Simulation summary

Within HSE06 on r2SCAN geometries, an O atom (bonded to 1 In and 3 Zn at 1.91 to 2.24 Å) in amorphous In-Zn oxide (In:Zn = 1:3) (defect-free, quenched sample 4) (remark: such values missed their lab check; a learned potential made the glass; the sign means little, as η is near 1) is found to have a ¹⁷O quadrupole coupling constant (C_Q) of -2.23 MHz. one F atom replacing one O atom in a-InGaZnO4 (at an O site originally bonded to Ga at 1.89 Å, Zn at 1.95 Å, In at 2.12 Å) was studied in HSE06 (remark: a learned potential made the glass; not checked against measurements; one site in one model), where its (-1/+1) charge transition level below the CBM equals -1.34 eV. Within PBEsol on rescaled r2SCAN geometries, a free-standing 0.42 nm thick (110) film of TiAl [P4/mmm] (indices of the four-atom cell, 3 atomic layers, both faces Al-terminated, 300 K, current along [1-10]) (remark: not checked against measurements) is found to have a G_ball/W (ΔEF = -0.2 eV) of 5.99 G₀/nm, a G_ball/W (ΔEF = -0.1 eV) of 4.86 G₀/nm, a G_ball/W (ΔEF = +0.1 eV) of 4.61 G₀/nm and a G_ball/W (ΔEF = +0.2 eV) of 4.63 G₀/nm. Within r2SCAN+rVV10, the reaction N-H* + Mo(NtBu)2(NMe2)2 → N-Mo(NtBu)2(NMe2)* + HNMe2 (Mo(NtBu)2(NMe2)2 = bis(tert-butylimido)bis(dimethylamido)molybdenum) on NH2/NH-terminated amorphous Si3N4 (4.3 NH2/nm², 4.3 NH/nm²) (2.33 nm² cell) (remark: one patch of a glass that a learned potential made; the slab has a lower form) is found to have a Bader charge of the reacting Mo atom at the transition state of 2.28 e. Within DD-RSH-CAM, interstitial Pt in Si (silicon) is found to have a closest platinum–silicon distance, charge state 0 of 2.38 Å. Within r2SCAN+rVV10//rev-vdW-DF2, CH3C(CH2)N adsorbed on the Al-terminated Al3Ta(110) surface (remark: the same calculation in rev-vdW-DF2 missed its lab check) is found to have an E_f [CH4(g)/NH3(g)/H2(g) reference] of 2.65 eV. Within r2SCAN, two H trapped at one O vacancy in amorphous Ga2O3 (Fermi level at the conduction band minimum, against ½O2 and ½H2) (remark: a learned potential made the glass; not checked against measurements) is found to have a site-to-site standard deviation of the formation energy in charge state +2 of 0.22 eV and a site-to-site standard deviation of the formation energy in charge state 0 of 0.25 eV. Within ωB97X-D3(BJ), gaseous Ti(O)H2 (name: dihydridooxotitanium) is found to have a vibrational zero-point energy of 0.385 eV. Interstitial Al in zinc-blende silicon carbide (charge +3, no free-carrier scattering, 1e20 defects/cm³) was studied in HSE06 (partly with r2SCAN force constants) + T-matrix and Boltzmann transport (remark: the same calculation in r2SCAN missed its lab check on dopants that give free carriers; the defect's scattering is probably a little low), where its average rate of phonon scattering by defects at 2 THz from bond-stiffness changes alone equals 0.066 ns⁻¹, its average rate of phonon scattering by defects at 3 THz from bond-stiffness changes alone equals 0.40 ns⁻¹, its average rate of phonon scattering by defects at 4 THz from bond-stiffness changes alone equals 1.5 ns⁻¹, its average rate of phonon scattering by defects at 6 THz from bond-stiffness changes alone equals 10 ns⁻¹, its average rate of phonon scattering by defects at 8 THz from bond-stiffness changes alone equals 71 ns⁻¹ and its average rate of phonon scattering by defects at 12 THz from bond-stiffness changes alone equals 190 ns⁻¹. Within LAK ΔSCF on r2SCAN geometries, an O atom (neighbours Ga at 1.85 Å (which has 4 O), Ga at 1.85 Å (4 O), Zn at 2.02 Å (3 O); 3.46 Å from the defect) at an O vacancy (charge 0; the missing O was bonded to 1 Ga and 2 Zn; nearest metals Ga at 1.5 Å, Zn at 1.6 Å, Zn at 2.6 Å, Ga at 2.9 Å and Zn at 3.7 Å) in non-crystalline In–Ga–Zn oxide with [In]:[Ga]:[Zn] = 1:3:6 (remark: not checked against measurements; a learned potential made the glass; includes a lasting rearrangement of the glass) is found to have an oxygen 1s core-level binding energy minus its mean value in the film without defects of -0.20 eV. the surface reaction Ni(C2H5)Cl_ads → NiCl_ads + C2H5_ads at the Al/Ni-terminated (110) surface of NiAl was studied in r2SCAN+rVV10//rev-vdW-DF2 (remark: the same calculation in rev-vdW-DF2 missed its lab check), where its Ea from the adsorbed reactant equals 0.77 eV. gaseous NiCl(NH2) (name: amidochloronickel) was studied in CCSD(T)//ωB97X-D3(BJ) (remark: not checked against measurements; a ground state's spin is unsure), where its adiabatic ionization energy equals 9.57 eV. Within binary-encounter-Bethe (BEB) theory on Hartree-Fock orbitals with an ωB97M-V threshold, gaseous SbO2Cl (name: chlorodioxoantimony) (remark: not checked against measurements) is found to have a k_ion (Maxwellian electrons, kBT = 2 eV) of 8e-17 m³/s, a k_ion (Maxwellian electrons, kBT = 3 eV) of 9.5e-16 m³/s, a k_ion (Maxwellian electrons, kBT = 5 eV) of 8.2e-15 m³/s and a k_ion (Maxwellian electrons, kBT = 10 eV) of 5.1e-14 m³/s. the gas-phase electron-impact dissociative ionization CF2BrI + e⁻ → I⁺ + CF2Br + 2e⁻ was studied in CCSD(T)//ωB97X-D3(BJ), where its thermodynamic energy threshold E_thr at 0 K equals 12.29 eV. O interstitial at the asymmetric 70° (10 -6 -4 1)/(8 -6 -2 -9) grain boundary in hcp Ru (site ranked 3 of 137 from the most stable by a learned potential, 0.99 solute atoms per nm²) was studied in PBEsol (remark: not checked against measurements), where its segregation energy relative to the most stable bulk Ru site (negative = bound) equals -2.52 eV. Within ωB97M-V//r2SCAN+rVV10, acetic acid adsorbed on hydroxylated bixbyite In2O3(111), with 3.4 bridging OH per nm² (coverage 0.56 per nm², reacted: split into C2H3O2 (on In) and H (on O), 1 O-H bond opened) (remark: not checked against measurements; other products may be lower) is found to have a reactive adsorption energy from the gas (negative if exothermic) of -1.97 eV. the gas-phase dissociative ionization e⁻ + InF(OH) → In(OH)⁺ + F + 2 e⁻ was studied in B2GP-PLYP-D3(BJ)//ωB97X-D3(BJ) (remark: not checked against measurements), where its thermodynamic energy threshold E_thr at 0 K equals 11.90 eV. Interstitial Li in HfO2 (hafnia) [P42/nmc] (in the growth that favours it most, with chemical potentials relative to the elements of -0.6 eV for Li) was studied in r2SCAN with HSE06 band edges (remark: a lower state may be missing; not checked against measurements), where its defect formation energy at the valence band maximum (q = +1) equals -3.10 eV and its formation energy with the Fermi level at midgap equals 0.09 eV. the gas-phase dissociative ionization e⁻ + ZrCp(NH2)2 → Zr(NH2)2 + Cp⁺ + 2 e⁻ was studied in PBE0-D3(BJ)//ωB97X-D3(BJ) (remark: not checked against measurements; a ground state's spin is unsure), where its thermodynamic energy threshold E_thr at 0 K equals 12.78 eV. Within r2SCAN+rVV10, an inhibitor layer of 1,2,4-triazole (bound by triazole + OH* → C2H2N3* + H2O) on amorphous Al2O3 with 7.2 OH per nm² (1.11 nm² cell) (remark: this method missed its lab check on layers' densities and losses; another form might fill its gaps; one patch of a glass that a learned potential made; sensitive to the site; some protons have moved; the slab has a lower form) is found to have a ΔE per molecule added, θ = 1.8 → 2.7 nm⁻² of -0.34 eV and a ΔE per molecule added, θ = 2.7 → 3.6 nm⁻² of 0.15 eV. Within PBE0-D3(BJ)//ωB97X-D3(BJ), the gas-phase dissociation HfCp(NH2) → HfCp + NH2 (remark: not checked against measurements) is found to have a bond strength (BDE, 0 K) of 4.41 eV. The 36 In atoms in non-crystalline In–Ga–Zn oxide with [In]:[Ga]:[Zn] = 3:2:1 (defect-free, quenched sample 1) was studied in r2SCAN (remark: not checked against measurements; a learned potential made the glass), where its site-to-site standard deviation of the initial-state indium 1s core-level shift equals 0.28 eV, its min. In 1s ΔEB (initial state, vs. mean) equals -0.56 eV and its largest upward shift of the In 1s core-level binding energy from its site-averaged value (initial-state model) equals 0.59 eV. TaPt3 [P21/m] (r2SCAN structure, axes a < b < c) was studied in PBEsol + Boltzmann transport with a constant relaxation time (remark: the same calculation in r2SCAN missed its lab check on Hall coefficients for a constant mean free path; a component's sign depends on the scattering that is assumed; so anisotropic that a polycrystal's value can lie far from the mean), where its ordinary Hall coefficient R0 in the weak-field limit at 295 K, averaged over directions (negative for electron-like carriers) equals -1.05 ×10⁻¹⁰ m³/C. The reaction [S]* + Ta(NMe2)5 → NMe2* + [S]Ta(NMe2)4* (Ta(NMe2)5 = pentakis(dimethylamido)tantalum) at a full inhibitor layer of butanethiol (bound by BuSH → C4H9* + S* + ½ H2; 2.7 per nm²), less one molecule per cell, on bare W(110) slab (1.48 nm² cell, gas at 10 Pa) was studied in transition-state theory on r2SCAN+rVV10 (remark: not checked against measurements; from a constrained structure, not a true saddle; with estimated vibrations), where its base-10 logarithm of the Arrhenius A factor for reaction from the adsorbed precursor state in s⁻¹ at 250 °C equals 9.6 and its log10 of the rate constant from the adsorbed state in s⁻¹ at 250 °C equals 0.4. Within ωB97M-V//r2SCAN+rVV10, the reaction Mg(NH3)* + 2 Cl* → Mg vacancy + MgCl2(NH3)(g) at a top Mg atom (originally bonded to 5 Cl) on MgCl2(10-14) (1.56 nm² cell) (remark: not checked against measurements) is found to have a desorption energy of the etching product of 3.27 eV. a rutile cell of 8 TiO2 formula units with 1 Ti replaced with Al and 1 H inserted interstitially (lowest arrangement found, (110) film at 0% biaxial strain, space group P1, the ideal rutile cell's axes a ≤ b) was studied in r2SCAN+rVV10 (remark: not checked against measurements; undoped rutile TiO2 comes out much too soft; includes local shifts around the defects), where its average Ti polar off-centering along a equals 0.041 Å, its avg. Ti polar shift ∥ b equals 0.003 Å and its mean Ti polar displacement ⟨uc⟩ equals 0.048 Å. Within LAK on r2SCAN geometries, an O atom (bonded to 3 Ga; 3.76 Å from the defect) at an O vacancy (charge +2; the missing O was bonded to 4 Ga; nearest metals Ga at 1.9 Å, Ga at 2.1 Å, Ga at 2.2 Å, Ga at 2.4 Å and Ga at 3.6 Å) in amorphous Ga-Zn mixed oxide with a molar Ga-to-Zn ratio of 5:1 (remark: such values missed their lab check; a learned potential made the glass) is found to have a ¹⁷O quadrupole coupling constant (C_Q) of 5.10 MHz. Within ωB97M-V/SMD//B3LYP-D4, the first intermediate in the aqueous cleavage of the Si-N bond of SiF3-NHSiH3 (a cluster model of silicon nitride) by F⁻ (1 further explicit water, etchant at 1 mol/L, associative path; at this point: adduct) is found to have a Si-N Wiberg bond order (bond to the leaving group) of 0.78, an IAO charge on the central Si atom of 2.00 e and an IAO atomic charge on the departing N atom of -1.20 e. gaseous Cu(NEt2) (name: (diethylamido)copper) was studied in binary-encounter-Bethe (BEB) theory on Hartree-Fock orbitals with an ωB97M-V threshold (remark: not checked against measurements; Hartree-Fock's electronic state may differ from DFT's), where its total electron-impact ionization cross section Q_ion(50 eV) equals 14.8 Å², its total electron-impact ionization cross section Q_ion(70 eV) equals 16.1 Å², its total electron-impact ionization cross section Q_ion(100 eV) equals 16.1 Å², its total electron-impact ionization cross section Q_ion(200 eV) equals 13.7 Å², its total electron-impact ionization cross section Q_ion(500 eV) equals 8.60 Å² and its total electron-impact ionization cross section Q_ion(1000 eV) equals 5.40 Å². Within transition-state theory on rev-vdW-DF2//r2SCAN+rVV10, methoxo(methyl)bis(methylcyclopentadienyl)hafnium adsorbed on a full inhibitor layer of acetic acid (bound by AcOH + OH* → C2H3O2* + H2O; 3.4 per nm²), less one molecule per cell, on amorphous SiO2 surface with an OH density of 4.1 nm⁻² (1.45 nm² cell) (remark: not checked against measurements; one patch of a glass that a learned potential made; the slab has a lower form; with estimated vibrations) is found to have an Arrhenius activation energy Ea,des for desorption of the intact molecule, T = 250 °C of 0.86 eV, a log10 of the rate coefficient for molecular desorption in s⁻¹ at 150 °C of 8.4, a log10 of the rate coefficient for molecular desorption in s⁻¹ at 250 °C of 10.4 and a log10 of the rate coefficient for molecular desorption in s⁻¹ at 350 °C of 11.8. Al substituting for Co at the coincidence interface of Si-terminated CoSi2(111) with Ta-terminated WC-type TaN(0001) (one solute atom per 0.86 nm², matched at 7:12 surface cells, rotated by 10.9°, TaN strained by -2.2% and -2.2%) was studied in r2SCAN (remark: this method missed its lab check; an idealized interface, with no sites tried inside the TaN; the conductor would break within itself first), where its Rice-Wang ΔW_sep per solute, solute retained on the cleaved TaN surface (< 0 embrittling) equals -0.06 eV and its solute-induced change in the work of separation per unit area, with the solute left on the TaN fracture surface equals -0.01 J/m². Rh(111) with one Rh atom 4.3 Å below the surface replaced by As was studied in rev-vdW-DF2 (remark: this method missed its lab check on pure metals), where its energy change on replacing one rhodium atom with arsenic drawn from gaseous AsH3 less 3/2 H2, the removed atom going to solid rhodium equals -0.78 eV.